Calculated properties

Crystal & Space group & Case & Method & Result \\
\hline
(11$\bar{2}$0) Al1 As1 In2 Sb2 surface & P3m1 & 8.9 Å thin film & PBEsol & calculated smallest direct gap 0.924 eV \\
Br3 Zr1 & P6$_{3}$/mcm & neutral point defect V$_{\mathrm{Zr}}$, supercell size: 24 atoms & PBE+D3(BJ) & mean outward shift of the defect site's first shell of neighbours 0.011 Å; largest shift of a host atom 0.412 Å \\